WC predicts that LuLaC2 (space group R-3m) (on the lattice of LuLaO2) (remark: doubtful) has a mean Fermi velocity of 2.528 10⁵ m/s.

rev-vdW-DF2 gives the Ir-Zn-Al compound Ir<sub>2</sub>ZnAl (space group No. 123) (remark: doubtful) a mean Fermi velocity of 9.696 10⁵ m/s.

PBEsol+D3 predicts that the Ag-Au-In compound Ag<sub>2</sub>AuIn (space group No. 216) (remark: doubtful) has a mean Fermi velocity of 12.99 10⁵ m/s.

vdW-DF-cx predicts that the Mo-Au compound MoAu (space group No. 59) (on the lattice of TaAu) (remark: doubtful) has a mean Fermi velocity of 3.436 10⁵ m/s.

PBEsol predicts that the Sr-La-Ir compound SrLaIr (space group No. 156) (remark: doubtful) has a mean Fermi velocity of 3.308 10⁵ m/s and a Drude plasma energy (along c) of 2.311 eV.

WC predicts that the Ba-Ca-Au-Ga compound BaCaAuGa (space group No. 160) (remark: doubtful) has a mean Fermi velocity of 3.481 10⁵ m/s.

AM05 predicts that PtAu2Zn (space group P4/mmm) (on the lattice of NiAu2Zn) (remark: doubtful) has a mean Fermi velocity of 6.453 10⁵ m/s.

rVV10 predicts that Cd<sub>2</sub>ScGe (cadmium scandium germanide) (space group No. 123) (remark: doubtful) has a mean Fermi velocity of 6.871 10⁵ m/s.

r2SCAN gives the Ni-Au compound NiAu<sub>3</sub> (space group No. 139) (remark: doubtful) a mean Fermi velocity of 5.590 10⁵ m/s.

GAM predicts that bct In (remark: doubtful) has a mean Fermi velocity of 14.93 10⁵ m/s.

r2SCAN predicts that Pd3Zn (space group Pmmm) (on the lattice of Rh3Zn) has a mean Fermi velocity of 3.971 10⁵ m/s, a Drude plasma energy (mean over directions) of 5.927 eV and a resistivity times mean free path, ρλ (mean over directions) of 8.888 10⁻¹⁶ Ω m².

HISS gives the Mg-La-Y compound MgLa<sub>2</sub>Y (space group No. 119) a mean Fermi velocity of 2.737 10⁵ m/s.